Computed values

* Li$_{8}$Ta$_{2}$O$_{5}$F$_{4}$ [P2/m]: r²SCAN+rVV10 volume 8.6 Å³/atom
* LaGaSe2 [R-3m]: r²SCAN+rVV10 volume 29.1 Å³/atom